Q: What does PBEsol on HSE06 geometries give for Ca on Hf's site next to W on Hf's site in monoclinic HfO2 (P21/c) (charge +1, spin 1/2, about C1 symmetry, nucleus: W with 7 O at 1.81 to 2.30 Å, part of the defect, 3.76 Å from the atom with the most spin) (remark: transition-metal guests' couplings missed their lab check; this charge is never the stable one; the isotropic part lacks core polarization)?
A: The anisotropic ¹⁸³W hyperfine coupling constant b (A∥ = a + 2b) is -0.09 MHz.